DFT results

Crystal  Symmetry  Theory  Remark  Ca3SiO–Ca3SiS mixing energy (Imma endmembers as reference) [meV/atom]
Ca6Si2SO  C2/m  HISS  doubtful: the cell and its end members may not have kept one structure  42.09